{"formula": "Ti (titanium)", "sg": "P6_3/mmc", "case": "randomly located oxygen interstitial defects (O_i), c = 3.1/100 per lattice site", "xc": "PBEsol", "density [g/cm³]": 4.77, "volume change from the perfect crystal with as many sites (uncertain by 0.5 points or more) [%]": 0.7}
{"formula": "H at an interstitial site in amorphous In-Zn oxide (In:Zn = 2:1 at. ratio)", "case": "charge +1, hydroxyl O bonded to In at 2.17 and 2.19 Å, next O at 1.77 Å from H", "xc": "r2SCAN", "remark": "a learned potential made the glass; this method's wavenumbers just missed their lab check", "harmonic O-H stretch wavenumber [cm-1]": 3225, "O-H bond length [Å]": 0.991, "Bader charge of H [e]": 0.60}
{"formula": "splitting of adsorbed Ta(NH3)F3 into adsorbed Ta(NH2)F3 and one hydrogen adatom on the nitrogen-terminated (10-11) plane of epsilon-phase TaN", "xc": "optB88-vdW//rev-vdW-DF2", "remark": "the same calculation in rev-vdW-DF2 missed its lab check", "activation barrier from the adsorbed reactant [eV]": 0.79}
{"formula": "migration of atomic nitrogen out toward the stepped (321) face of molybdenum", "case": "N coverage 1.8 nm⁻², lowest-energy subsurface site (depth ≤ 2.15 Å) → lowest-energy adsorption site", "xc": "r2SCAN+rVV10 on rescaled rev-vdW-DF2 geometries", "overall barrier (without zero-point energy) [eV]": 0.93}
{"formula": "diamond-cubic germanium", "case": "Ir at a substitutional site (Ir_{Ge}), overall spin moment 0 μB when the defect charge is +1, 1 μB when it is 0", "xc": "HISS", "remark": "the carrier changes its orbital on the way; from an extrapolated curve; such barriers missed their lab check, and real ones can be far lower", "classical capture barrier from the configuration-coordinate curves (electron capture at charge +1) [eV]": 0.59}
{"formula": "O2 dissociation (O2* → 2 O*) on Ir(111) with 1.9 preadsorbed CH2CHCH2 per nm²", "case": "in-plane cell area 1.03 nm²", "xc": "r2SCAN+rVV10//rev-vdW-DF2", "remark": "not checked against measurements", "reaction energy (each species adsorbed separately) [eV]": -2.35}
{"formula": "gas-phase dissociation ZrCp2Cl2⁺ → ZrCpCl2⁺ + Cp", "xc": "ωB97M-V//ωB97X-D3(BJ)", "remark": "not checked against measurements", "dissociation energy at 0 K [eV]": 2.20}
{"formula": "Ni adatom on free-standing 1H-phase MoS2 monolayer under 4% biaxial tension with a top-face and a bottom-face S vacancy placed as close as possible", "case": "at its adsorption site", "xc": "r2SCAN+rVV10", "Bader charge of Ni [e]": -0.06, "Hirshfeld moment of Ni [μB]": 0.00, "net spin moment [μB]": 0, "shortest Ni-Mo distance [Å]": 2.48}